Calculated properties

SevenNet-l3i5 (machine-learned potential) run on thallium gallium antimonide TlGaSb₂ in P-4m2, #115 finished: polycrystalline shear modulus in the Voigt-Reuss-Hill approximation = 10.54 GPa, Young's modulus E in the Hill approximation = 28.81 GPa, elastic constant C11 = 53.67 GPa, elastic constant C12 = 25.38 GPa, elastic constant C13 = 30.02 GPa, elastic constant C33 = 47.28 GPa
GGA-PBE run on zinc-blende ZnSe in F-43m, +3% biaxial strain in the (111) plane finished: unit-cell parameter a = 5.820 Å, volumetric mass density = 4.871 g/cm^3, avg. NN distance r_NN = 2.486 Å, shortest Zn nearest-neighbour distance = 2.486 Å, longest Zn bond length in the first coordination shell = 2.532 Å, perpendicular strain ε_⊥ along the (111) normal = -1.727 % [measured: unstrained ZnSe (F-43m): density 5.26 g/cm³ (300 K); unstrained ZnSe (cF8, F-43m): a = 5.66 Å]